Crystal, System, Method, Remark, Result
"bare Si(100), with buckled dimers (p(2×2))", "surface Si atom (bonded to 3 Si, and to N of the adsorbate; 0.4 Å below the adsorbate-free surface's top heavy atom) beside intact adsorbed HNMe2, coverage 0.85 per nm²", r2SCAN+rVV10, -, shortest bond length Si-Si 2.36 Å; longest bond length Si-Si 2.41 Å; bond length Si-N (to the adsorbate) 1.94 Å
amorphous InGaZnO4 of low density (5.53 g/cm³), "O atom (bonded to 2 In and 1 Ga; 3.71 Å from the defect) at interstitial H (charge -1; as a hydroxyl; nearest metals In at 2.5 Å, In at 2.7 Å, Zn at 2.7 Å, In at 2.7 Å and In at 2.9 Å)", LAK on r2SCAN geometries, "such values missed their lab check; a learned potential made the glass; metals trap two of the electrons, and in HSE06 such forms are almost never as stable as charge +1; includes a lasting rearrangement of the glass", quadrupole coupling C_Q of ¹⁷O 5.35 MHz
methyl-functionalized amorphous SiO2 (model of SiOCH) with 2.8 Si-CH3/nm² and 1.4 OH/nm², "reaction O-[C3H9Si]* + Ru(EtCp)2 → O-Ru(EtCp)* + [C3H9Si]EtCp (Ru(EtCp)2 = bis(ethylcyclopentadienyl)ruthenium) at a full inhibitor layer of hexamethyldisilazane (bound by SiMe3(NHSiMe3) + H* → SiC3H9* + SiC3H11N; 0.7 per nm²), 1.45 nm² supercell", HSE06-D3(BJ)//r2SCAN+rVV10, "not checked against measurements; from a constrained structure, not a true saddle; one patch of a glass that a learned potential made; the slab may have a lower form", transition-state energy (relative to the separated reactants) 3.84 eV; activation barrier (from the adsorbed state) 4.68 eV
surface reaction N2O_ads → NO_ads + N_ads on single-crystal Cu(111), -, optB88-vdW//rev-vdW-DF2, not checked against measurements, reaction energy (each species adsorbed separately) 0.89 eV
"hydroxylated monoclinic HfO2(-111) surface (2.3 terminal OH/nm², 2.3 bridging OH/nm²)", "surface Hf atom (bonded to 6 O, and to O of the adsorbate; 1.6 Å below the adsorbate-free surface's top heavy atom; one of 2 alike) beside the adsorbed product of the step O-H* + Hf(OiPr)4 → O-Hf(OiPr)3* + iPrOH, θ = 0.76 nm⁻²", r2SCAN ΔSCF on r2SCAN+rVV10 geometries, "its lab check passed, but had no case like this; its calibration, in a metal, may not carry over; the product may have lower forms; less sure for a transition metal in a compound", "core-level Hf 4f7/2 binding energy (from the vacuum level of the adsorbate-free surface, calibrated to one measured line) 21.48 eV"
bare Ru(0001) surface, "reaction RuO4 → RuO3* + O* at a full inhibitor layer of benzotriazole (bound by benzotriazole → C6H5N3*; 1.9 per nm²), 1.57 nm² supercell", optB88-vdW//r2SCAN+rVV10, "not checked against measurements; from a constrained structure, not a true saddle; its electronic state is in doubt", "transition-state energy (relative to the separated reactants) -4.26 eV; shift of the transition-state energy by the inhibitor (inhibited less uninhibited surface, each at its best site) 0.30 eV"